{"compound": "hydrogen interstitial in low-density a-InGaZnO4 with a density of 5.53 g cm⁻³", "system": "168-atom sample no. 7, Fermi level at the conduction band minimum, against ½H2", "method": "DFT-HSE06", "remark": "a learned potential made the glass; not checked against measurements", "min. E_f over sites (charge state +1) [eV]": -0.98, "formation energy at the energetically preferred site for net charge -1, taking only the hydride form for the -1 state [eV]": 0.09}